{"formula": "cubic TlMgCl3 (thallium magnesium chloride)", "sg": "Pm-3m", "xc": "r²SCAN+rVV10", "lowest optical phonon frequency ω_opt(Γ) [1/cm]": 37, "highest optical phonon frequency for q → 0 including the nonanalytic term [1/cm]": 349, "inverse effective dielectric constant (1/ε_∞ − 1/ε_0)": 0.243}